DFT results

combined attack of H3PO4(aq) and H3O⁺(aq) that cleaves the Si–N bond in silicon nitride modeled as the cluster Si(NH2)2F-NHSiH3, reactants plus 3 explicit H2O, preformed etchant complex conc. 1 M, associative mechanism
functional: r2SCAN-D4/SMD//B3LYP-D4
remark: this method missed its lab check; the change with temperature is unreliable; probably overstates the barrier, as another protonated group would leave first; ωB97M-V's Si-N barriers are far below those from measured etch rates
decadic logarithm of the Eyring–Polanyi rate per bond in s⁻¹ at 80 °C with the pre-formed etchant complex at 1 mol dm⁻³: 5.6
decadic logarithm of the Eyring–Polanyi rate per bond in s⁻¹ at 160 °C with the pre-formed etchant complex at 1 mol dm⁻³: 7.0

Si(100)(2×1) with 0.5 ML OH and 0.5 ML H paired on each dimer, with OH confined to one side of the row, C atom (in C11H24N3Zr; bonded to H, 2 C and Zr; one of 5 alike) of reacted ZrCp(NMe2)3 (turned into C11H24N3Zr (with H from the slab, on O)), surface coverage 0.85 nm⁻²
functional: PBEsol ΔSCF on r2SCAN+rVV10 geometries
remark: not checked against measurements; other products may be lower
core-level C 1s binding-energy shift (relative to C bonded to H, 2 C and Zr in gaseous ZrCp(NMe2)3): -0.39 eV

wurtzite AlN co-doped with Ca (16.7% of cation sites) and Zr (16.7% of cation sites), (0001)-oriented film at -1% biaxial strain, single Al32Ca8Zr8N48 special quasirandom structure
functional: r2SCAN+rVV10
mass density ρ: 3.710 g/cm3
effective frequency of polar phonons polarised perpendicular to c: 560 1/cm
effective polar phonon frequency along the c axis: 474 1/cm

ZnInGaO4 (R3m), Y on Zn's site, ordered model, charge +1
functional: PBEsol
remark: its small supercell probably lowers the symmetry
Y–O interatomic distance (2 closest O neighbours): 2.12 Å
force constant k of the Y–O stretch (2 nearest O atoms): 9.6 eV/Å²
yttrium–oxygen separation for the 3rd to 4th closest neighbouring oxygen atoms: 2.14 Å
radial force constant per pair for the 3rd to 4th shortest Y–O distances: 9.3 eV/Å²
d(Y–O) for the 5th nearest O atom: 2.39 Å
bond-stretching force constant k between Y and its 5th closest O atom: 1.8 eV/Å²

gas-phase dissociation Ta(NtBu)(NEtMe)⁺ (rearranged) → Ta(NtBu)⁺ + NEtMe
functional: ωB97M-V//ωB97X-D3(BJ)
remark: not checked against measurements; a ground state's spin is unsure; spin-contaminated
E_diss at 0 K: 4.68 eV

bixbyite diindium trioxide, Au_In defect, charge 0, on the In site with 6 O at 2.13 to 2.23 Å, atom: In with 6 O at 2.05 to 2.25 Å, 3.9 Å from the defect
functional: PBEsol ΔSCF on r2SCAN geometries
remark: such values missed their lab check, which had only other elements
indium 3d core-electron binding energy minus its value at the same site in the defect-free lattice: -0.19 eV
In 3d XPS chemical shift vs. the mean of all indium sites in the defect-free crystal: -0.18 eV

amorphous Ga-Zn oxide (Ga:Zn = 5:1), Ga atom (bonded to 4 O; 3.95 Å from the defect) at interstitial H (charge -1; as a hydroxyl; nearest metals Ga at 2.3 Å, Zn at 2.4 Å, Ga at 2.5 Å, Ga at 2.6 Å and Ga at 2.7 Å)
functional: r2SCAN
remark: such values missed their lab check; a learned potential made the glass; metals trap two of the electrons, and in HSE06 such forms are almost never as stable as charge +1; includes a lasting rearrangement of the glass
quadrupole interaction constant C_Q of the ⁷¹Ga nucleus: -19.6 MHz
quadrupolar asymmetry parameter ηQ: 0.84

SiOCH, modeled as methylated amorphous SiO2 with 2.8 Si-CH3 and 1.4 OH per nm², reaction C2F3O2* + H2 → CF3COOH + H* at a full inhibitor layer of CF3COOH (bound by CF3COOH + OH* → C2O2F3* + H2O; 0.7 per nm²), simulation cell cross-section 1.45 nm²
functional: ωB97M-V//r2SCAN+rVV10
remark: r2SCAN+rVV10 missed its lab check on layers' densities and losses; one patch of a glass that a learned potential made; the slab may have a lower form
activation barrier relative to the adsorbed state: 2.03 eV
ΔETS (vs. separated reactants): 1.93 eV
energy of the adsorbed products relative to the separated reactants: 0.70 eV
ΔE_rxn (separated reactants → separated products): 1.09 eV
desorption energy of the gaseous by-product: 0.39 eV

GaN(10-10) slab, initially bare, with F surface coverage of 6.1 atoms per square nanometre, reaction HF(g) → F(surface) + 1/2 H2(g), 0.99 nm^2 surface supercell
functional: r2SCAN+rVV10
remark: not checked against measurements; a rebuilt layer, which a real surface needn't reach
mean reaction energy between zero coverage and this coverage: -0.52 eV

tetragonal P42/nmc ZrO2 with Sc substituting 18.8% of the cation sites and charge-compensating vacancies on 4.69% of the O sites, zero external stress, random alloy modelled by one Zr26Sc6O61 SQS
functional: HSE06 on r2SCAN+rVV10 geometries
remark: the same calculation in r2SCAN+rVV10 missed its lab check; a more distorted form of the stress-free polar phase is lower
energy relative to the polar o-phase (Pca2_1): -49.7 meV per formula unit

cubic Y2O3 (Ia-3), interstitial H, charge -1, C3 symmetry, local vibrational mode: the 2nd highest of 2
functional: PBEsol at r2SCAN's lattice
harm. freq.: 964 1/cm

MoOCl2* → MoOCl* + Cl* on Mo(110)
functional: harmonic transition-state theory on rev-vdW-DF2
remark: this method missed its lab check on barriers
base-10 logarithm of the forward reaction rate constant in s⁻¹ at 200 °C: 11.1
base-10 logarithm of the forward reaction rate constant in s⁻¹ at 300 °C: 11.4
base-10 logarithm of the forward reaction rate constant in s⁻¹ at 400 °C: 11.5
base-10 logarithm of the per-site reverse rate constant in s⁻¹ at 300 °C and unit coverages: 5.8